First-principles data

DFT (r2SCAN) run on interstitial Li atom in amorphous hydrogenated silicon carbonitride, a-SiCN:H, containing 21 at.% H, defect charge +1, energetically preferred site of each cell, arithmetic mean over cells (remark: the glass is a bond-switching model; the guest binds to a flaw of the glass in some cells) finished: Bader charge of Li = 0.89 e, net spin moment = 0 μB
r2SCAN+rVV10 run on one Li atom on free-standing monolayer graphene with a V2 defect singly H-terminated at all 4 rim sites, at its landing site finished: Bader charge of Li = 0.92 e, shortest Li-C distance = 2.19 Å
DFT (r2SCAN) run on Li_i in amorphous Si2N2O, defect charge +1, energetically preferred site of each cell, arithmetic mean over cells (remark: a learned potential made the glass; the guest binds to a flaw of the glass in some cells) finished: Bader charge of Li = 0.91 e, net spin moment = 0 μB
r2SCAN+rVV10 run on Li adatom on free-standing 1H-MoS2 monolayer with a MoS_6 vacancy, one Mo removed with all six nearest S, at its landing site finished: Bader charge of Li = 0.89 e, Hirshfeld moment of Li = 0.06 μB, net spin moment = 5 μB, shortest Li-Mo distance = 3.26 Å
DFT (r2SCAN) run on RuAl [Pm-3m], vacancy-mediated Li diffusion, occupying the Al lattice site, associated with a missing Al atom (remark: a structure wasn't relaxed in its final electronic state) finished: Bader charge of Li (in the lowest state) = 0.83 e, magnetic moment of Li (in the lowest state) = 0.0 μB, relaxation volume (in the lowest state) = -2.4 Å³, shortest Li-Ru distance (in the lowest state) = 2.55 Å, shortest Li-Al distance (in the lowest state) = 2.93 Å
DFT (r2SCAN) run on TiSi2 [Fddd], Li on Ti's site finished: Bader charge of Li = 0.85 e, magnetic moment of Li = 0.0 μB, relaxation volume = 1.3 Å³, shortest Li-Si distance = 2.55 Å, shortest Li-Ti distance = 3.21 Å
DFT (r2SCAN) run on Ru [P6_3/mmc], Li replacing Ru at the peak of the γ-surface path for a 1/3[1-100] displacement on (0001) finished: Bader charge of Li (on the site nearest the fault plane) = 0.84 e, distance from Li to its nearest atom (on the site nearest the fault plane) = 2.615 Å, Bader charge of Li (far from the fault) = 0.83 e, distance from Li to its nearest atom (far from the fault) = 2.656 Å, relaxation volume (far from the fault) = -1.3 Å³
DFT (r2SCAN) run on Ir [Fm-3m], vacancy-mediated Li diffusion, occupying the Ir lattice site, associated with a missing Ir atom finished: Bader charge of Li (at the transition state) = 0.84 e, magnetic moment of Li (at the transition state) = 0.0 μB, relaxation volume (at the transition state) = -5.9 Å³, shortest Li-Ir distance (at the transition state) = 2.37 Å
DFT (r2SCAN) run on TiTaN2 [I4_1/amd], interstitial Li diffusion, alloy with an ordered atomic arrangement finished: Bader charge of Li (at the transition state) = 0.80 e, magnetic moment of Li (at the transition state) = 0.0 μB, relaxation volume (at the transition state) = 11.7 Å³, shortest Li-N distance (at the transition state) = 1.72 Å, shortest Li-Ti distance (at the transition state) = 1.91 Å, shortest Li-Ta distance (at the transition state) = 2.19 Å
DFT (r2SCAN) run on Li_i in amorphous TiO2, charge q = +1, average of all cells (remark: a learned potential made the glass) finished: Bader charge of Li (at the start of migration) = 0.92 e, net spin moment (at the start of migration) = 0 μB, distance from Li to its nearest atom (at the start of migration) = 2.00 Å, strain energy of the glass (at the start of migration) = 0.43 eV
DFT (r2SCAN) run on ZnO, Mg_{Zn}-Li_{i} associate, charge +1, atom: Li with 3 O at 1.92 to 1.93 Å and 6 Zn at 2.39 to 2.48 Å, part of the defect finished: Bader charge of Li (ground state) = 0.84 e
r2SCAN+rVV10 run on Li single atom on a free-standing 1H-MoTe2 monolayer with a single O-for-Te substitution in the top Te layer, at the site where it settles coming from above finished: Bader charge of Li = 0.91 e, Hirshfeld moment of Li = 0.01 μB, net spin moment = 1 μB, shortest Li-O distance = 1.81 Å, shortest Li-Mo distance = 2.85 Å
DFT (r2SCAN) run on WN [Pm-3m], Li_{i} center finished: Bader charge of Li = 0.87 e, magnetic moment of Li = 0.0 μB, relaxation volume = 2.3 Å³, shortest Li-N distance = 2.04 Å
DFT (r2SCAN) run on Li_i in amorphous Ga2O3, charge q = +1, average of all cells (remark: a learned potential made the glass) finished: Bader charge of Li (at the start of migration) = 0.90 e, net spin moment (at the start of migration) = 0 μB, distance from Li to its nearest atom (at the start of migration) = 1.89 Å, strain energy of the glass (at the start of migration) = 0.70 eV
DFT (r2SCAN) run on TiAl3 [I4/mmm], vacancy-mediated Li diffusion, occupying the Al lattice site, associated with a missing Al atom finished: Bader charge of Li (in the lowest state) = 0.84 e, magnetic moment of Li (in the lowest state) = 0.0 μB, relaxation volume (in the lowest state) = -0.1 Å³, shortest Li-Al distance (in the lowest state) = 2.74 Å, shortest Li-Ti distance (in the lowest state) = 2.79 Å
DFT (r2SCAN) run on W [Im-3m], vacancy-mediated Li diffusion, occupying the W lattice site, associated with a missing W atom finished: Bader charge of Li (at the transition state) = 0.83 e, magnetic moment of Li (at the transition state) = 0.0 μB, relaxation volume (at the transition state) = -6.2 Å³, shortest Li-W distance (at the transition state) = 2.70 Å